First-principles data

the 180° domain wall on (11-20) in wurtzite Al0.917Mg0.042Ti0.042N, the armchair inversion boundary, one random arrangement of 240 sites by r2SCAN+rVV10 (remark: not checked against measurements) -> γ_DW 279 mJ/m², mean domain-wall motion barrier (rigid planar wall, one step) 288 mJ/m²